First-principles data

When Sr<sub>2</sub>Pd<sub>3</sub>PtSn<sub>4</sub> (space group P-4m2, #115) is calculated with r2SCAN, the product of resistivity and electron mean free path along the least favourable axis is 40.1 ×10⁻¹⁶ Ω m². We ran r2SCAN+rVV10 on Ba<sub>4</sub>N<sub>2</sub>F (space group R-3m, #166) and found that its product of resistivity and electron mean free path along the least favourable axis is 259 ×10⁻¹⁶ Ω m². We ran r2SCAN on ScZr<sub>2</sub>NiIr<sub>2</sub>Al<sub>3</sub> (space group Amm2, #38) and found that its product of resistivity and electron mean free path along the least favourable axis is 31.0 ×10⁻¹⁶ Ω m². We ran r2SCAN on BaLaAu<sub>2</sub>Zn<sub>2</sub> (space group P-3m1, #164) and found that its product of resistivity and electron mean free path along the least favourable axis is 35.9 ×10⁻¹⁶ Ω m².